DFT results

When Ru→Al substitution (Ru in place of Al) at the Σ3 (111)[1-10] symmetric tilt GB in CsCl-structure NiAl (lowest-energy site, one solute atom per 0.57 nm²) is calculated with r²SCAN, the minimum Ru-Ni distance from the solute is 2.62 Å, the minimum Ru-Al distance from the solute is 2.86 Å, the Bader charge of the Ru solute is -0.51 e, the μ<sub>Hirshfeld</sub>(Ru solute) is 0.00 μB and the Voronoi atomic volume of segregated Ru is 13.6 Å3.